Calculated properties

[r²SCAN] F6 Ni1 Ti1 (#148) (remark: without scattering by spins): lattice thermal conductivity κ_a at 300 K from r2SCAN BTE calculations = 5.35 W m⁻¹ K⁻¹, b-axis lattice thermal conductivity at 300 K from the Boltzmann transport equation with r2SCAN = 5.35 W m⁻¹ K⁻¹, c-axis lattice thermal conductivity at 300 K from the Boltzmann transport equation with r2SCAN = 7.74 W m⁻¹ K⁻¹, lattice contribution to the thermal conductivity at 300 K (directional average, single isotope per element, r2SCAN + BTE) = 6.17 W m⁻¹ K⁻¹, lattice thermal conductivity along the most conductive direction at 300 K (BTE, r2SCAN) = 7.74 W m⁻¹ K⁻¹
[DD-RSH-CAM] MgNiF6 (R-3): calculated VBM–CBM gap = 7.62 eV
[a fit to the RPA's screening (on r²SCAN's bands)] langasite-type Sr3Ga3TaSi2O14: screening parameter μ = 1.40 Å⁻¹
[optB88-vdW] ordered SnTe0.25S0.75 (#6): calculated VBM–CBM gap = 0.55 eV